According to mBEEF, FeNiF₆ (space group R3̄, #148) (under an applied pressure of 8 GPa) has a net magnetic moment μ of 0.75 μB per atom.

According to r2SCAN, Ge₃Si₂C (space group Cm, #8) (under an applied pressure of 12 GPa) has a theoretical bandgap of 0.00 eV.

According to LDA, Sr3NiN2O (space group P4/mmm) (on the lattice of Ba3NiN2O) has a maximum atom-resolved spin moment of 0.889 μ_B.

According to GFN1-xTB (tight binding), Ag7Al (space group I4/mmm) has a Hill shear modulus of 22.64 GPa, a Young's modulus (Voigt–Reuss–Hill average) of 63.13 GPa, an elastic stiffness c11 of 116.1 GPa, an elastic stiffness c12 of 90.85 GPa, an elastic stiffness c13 of 89.57 GPa and an elastic stiffness c33 of 123.0 GPa.

According to HSE06, Hg₂Zn₅Se₇ (space group I4̄m2, #119) has an average volume per atom of 24.8 Å³ per atom.

According to r2SCAN, wurtzite CdSe (space group P63mc) (-1.2% uniaxial strain along [1-100]) has an orientationally averaged effective hole mass (harmonic average) of 0.282 m_0, an E_strain of 0.543 meV atom⁻¹ and a stress along the uniaxial loading direction (positive for tension) of -0.495 GPa. When unstrained CdSe (P63mc) is measured, the hole mass is 0.6 m_e (density-of-states).

At the PBEsol level, VPt₃ (space group P6₃/mmc, #194) (spins antiparallel between neighbouring (0001) planes) shows an average DOS within approximately ±0.2 eV of the Fermi level of 1.153 states/eV per atom, a maximum atom-resolved spin moment of 0.594 μ_B and a ΔE with respect to the FM-initialized state of 0.50 meV per V atom. In experiments on VPt3 (phase not stated), the ordered moment is 1 μB (for V, 1.7 K, atomically ordered).

According to r²SCANh, Cd₃HgTe₄ (space group Pmm2, #25) has a theoretical minimum direct band gap of 1.147 eV. Experiment gives Cd0.75Hg0.25Te (alloy, F-43m) an optical gap of 1.03 eV (film, electrodeposited, annealed at 300 C, optical absorption).

According to HSE06, CuGaTeS (space group Cc, #9) (biaxially strained by +2% in the (001) plane) has an average volume per atom of 23.3 Å³ per atom.

At the PBEsol level, In₄GaSb₅ (space group R3̄m, #166) shows an E_form of 0.01 eV per atom.

At the PBE+U level, V₃WP₄O₂₀ (space group P2, #3) shows a maximum atom-resolved spin moment of 0.610 μ_B.

At the PET-OMat-S (machine-learned potential) level, Fe5CoPd2Ni2 (space group P4/mmm) shows an average volume per atom of 12.3 Å³ per atom.

According to HSE06, Sc₃AsSeS (space group Imm2, #44) (biaxially strained by -1.5% in the (001) plane) has a theoretical bandgap of 0.00 eV.

According to HSE06, MgCd₃STe₃ (space group P3m1, #156) has an average volume per atom of 32.1 Å³ per atom.

According to SG4, InAl₃P₂Sb₂ (space group Cmm2, #35) has a frequency of the lowest Γ-point optical mode (negative values denote imaginary frequencies) of 51.30 cm⁻¹.

At the HSE06 level, ZnIn₃AsSe₄ (space group P1, #1) (P1 site ordering, fraction of unlike pairs = 50%) shows a unit-cell edge length a of 5.889 Å, a unit-cell edge length b of 7.178 Å, a c lattice constant of 7.211 Å, a density ρ of 5.234 g/cm^3 and a mean nearest-neighbour (NN) spacing of 2.541 Å.